DFT results

compound  symmetry  functional  net spin moment [Bohr magnetons per atom]
LiW3Te3  P63/m  r²SCAN+rVV10  0.00